| Formula | Space group | System | Functional | Remark | Result |
|---|---|---|---|---|---|
| C | Fd-3m | Mo on C's site, charge +1, spin 1/2, about C2v symmetry | r2SCAN on HSE06 geometries | - | sum of C atomic spin populations 0.26 electrons; sum of Mo atomic spin populations 0.74 electrons |
| 4H-SiC | P63mc | Cl on C's site next to Ti on Si's site, 4H polytype, charge 0, spin 1/2, on the quasi-cubic site of C and the quasi-cubic site of Si, about Cs symmetry | DFT-HSE06 | the ground state is unsure | sum of C atomic spin populations 0.10 electrons; sum of Cl atomic spin populations 0.03 electrons; sum of Si atomic spin populations 0.10 electrons; sum of Ti atomic spin populations 0.77 electrons |